| crystal | case | theory | remark | result |
|---|---|---|---|---|
| pristine AlN(10-10) surface | reaction MoO2Cl2 → MoO2Cl* + Cl* (dissociative adsorption), surface cell area 0.93 nm² | r2SCAN+rVV10 | this method missed its lab check on barriers; a lower path may exist; no saddle was found | activation energy from the start of the reaction path 0.00 eV |
| CH3NH2_ads on ruthenium (10-15) | - | rev-vdW-DF2 | this method missed its lab check on binding energies | harmonic ΔG_ads at 200 °C, 10 Pa -0.34 eV; harmonic ΔG_ads at 300 °C, 10 Pa -0.10 eV; harmonic ΔG_ads at 400 °C, 10 Pa 0.14 eV |